An O atom (bonded to 2 In and 1 Ga; 3.10 Å from the defect) at an O vacancy (charge +2; the missing O was bonded to 1 In, 1 Ga and 2 Zn; nearest metals Zn at 1.6 Å, In at 2.3 Å, Zn at 2.3 Å, Ga at 2.7 Å and In at 3.4 Å) in amorphous InGaZnO4 (cooled at 270 K/ps) was studied in r2SCAN meta-GGA (remark: such values missed their lab check; a learned potential made the glass), where its ¹⁷O NMR quadrupolar coupling parameter C_Q equals 4.54 MHz and its EFG asymmetry parameter η equals 0.70.